First-principles data

DFT (PBE) gives GdSeS (P4/nmm, #129) a ΔH_f of -1.69 eV atom⁻¹.
DFT (PBE) gives NbInPb2O6 (Amm2, #38) a bulk modulus K of 75 GPa.
optB88-vdW predicts that Ni5Co6Rh (P3m1, #156) has a net spin moment of 1.13 μB per atom.
DFT (PBE) predicts that Ba3ZrHf2O9 (P4/mmm) has an average electron effective mass of 0.50 m_e.
PET-OMat-S (machine-learned potential) predicts that CdHgS2 (P-4m2) has a volume per atom of 26.6 A^3/atom.
r2SCAN meta-GGA gives SnTiSi2O8 (Pmmm, #47) (remark: doubtful: it includes the strain energy of another functional's geometry) a configurational energy (Immm ordering taken as zero) of 10.26 meV/atom.
DFT (PBE) gives a two-dimensional (2D) nanosheet of ZrHf2S6 (isotropic in-plane strain of -1%) a direction-averaged hole mass m_h (harmonic mean) of 0.244 m_e.
DFT (PBE) predicts that ordered In0.5Sc0.5N (P4/mmm, #123) has a stiffness matrix element C33 of 273.9 GPa and a stiffness matrix element C44 of 125.3 GPa.
DFT-LDA gives ordered In0.625Ga0.375Se (P3m1, #156) a calculated band gap E_g of 0.19 eV.
DFT (PBE) predicts that ordered Sn0.25Si0.75 (P-4m2, #115) (uniaxially strained by +0.75% along [110]) (remark: without LO-TO splitting) has an ω_max(Γ) of 439 cm^-1.
mBJ predicts that tetragonal PbTiO3 (P4mm) has a calculated band gap E_g of 2.23 eV.
r2SCAN meta-GGA predicts that RuNi (P4/mmm, #123) has a volume per atom of 12.0 A^3/atom.
LDA+U predicts that spinel Ni2ZnO4 has a net spin moment of 0.29 μB per atom.
GW (G₀W₀@PBE) gives cubic perovskite TiBaO3 a calculated band gap E_g of 3.05 eV. Experiment gives it a band gap of 3.41 eV (thermal gap from high-temperature equilibrium conductivity (above 600 C), conductivity minimum vs PO2).
PET-OMAD-S (machine-learned potential) gives Hf2BiKO6 (Amm2, #38) (P = 5 GPa) a volume per atom of 13.5 A^3/atom.
rev-vdW-DF2 gives CdSiAsCl (P3m1) a volume per atom of 25.6 A^3/atom.